Simulation summary

non-crystalline Na2Si2O5, one He atom | r2SCAN+rVV10 (remark: not checked against measurements; a learned potential made the glass) | solution energy at the most stable site (relative to the free gas, negative if bound, median of 5 cells): -0.02 eV | solution energy E_sol including ZPE at the lowest-energy site (vs. the free gas, negative = bound, median of 5 cells): 0.00 eV
monoclinic (P21/c) Hf0.5Zr0.5O2 with Sc on 3.12% of the cation sites and F on 1.56% of the anion sites, stress-free, one quasi-random Zr16Hf15ScO63F cell | DFT (LDA) (remark: not checked against measurements) | energy referenced to the polar Pca21 structure: -42.9 meV per formula unit